P-3m1 HfTe2(0001) on P63/mmc La(0001) was studied in r2SCAN+rVV10, where its W_sep equals 1.61 J m⁻², its minimum atom–atom distance between film and substrate equals 3.18 angstrom and its work function difference (HfTe₂ minus La) equals 1.46 eV. Sc₃InN(110)/tantalum dioxide (100) was studied in r2SCAN+rVV10, where its W_sep equals 1.95 J m⁻², its minimum atom–atom distance between film and substrate equals 2.02 angstrom and its work function difference (Sc₃InN minus TaO₂) equals -1.76 eV. Within r2SCAN+rVV10, tetragonal molybdenum dioxide (001)/ruthenium monosilicide (100) (remark: this method failed a lab check: work of separation) is found to have a W_sep of 2.97 J m⁻². Within r2SCAN+rVV10, Pb(111) on KBr(001) (rock salt structure) (remark: this method failed a lab check: a work of adhesion's change between two substrates) is found to have a W_sep of 0.24 J m⁻², an interfacial work of adhesion (bounded above by 2γ of the metal) of 0.24 J m⁻² and a contact angle θ of 119 °.